DFT results

4H-SiC (P6₃mc, no. 186), C(Si)-Ga(Si) pair, 4H polytype, charge 0, spin 1/2, on the hexagonal site of Si and the quasi-cubic site of Si, about Cs symmetry, nucleus: C with 3 Si at 1.85 to 1.88 Å and 1 Ga at 1.98 Å, 3.28 Å from the atom with the most spin, mean of 2 alike | PBEsol on HSE06 geometries | isotropic HFCC for ¹³C 3.80 MHz | b(¹³C) (where A∥ = a + 2b) 6.15 MHz | ∫(ρ↑ − ρ↓) dV over the atom's Voronoi cell 0.058 electrons
cubic diamond (C), S(C)-Cᵢ pair, charge +1, spin 1/2, about C1 symmetry, nucleus: C with 4 C at 1.47 to 1.60 Å, 2.16 Å from the atom with the most spin | PBEsol on HSE06 geometries | isotropic HFCC for ¹³C 66.5 MHz | b(¹³C) (where A∥ = a + 2b) 5.35 MHz | ∫(ρ↑ − ρ↓) dV over the atom's Voronoi cell 0.043 electrons